When nickel sulphide [No. 225] (under uniaxial strain of +4.5% in the [111] direction, other dimensions fixed) is calculated with DFT (LDA), the net moment is 0.00 μB/atom.

We ran DFT-PBE on AuBe5-type ZrNi₅ ((111) in-plane biaxial strain of -2.4%) and found that its net moment is 0.08 μB/atom.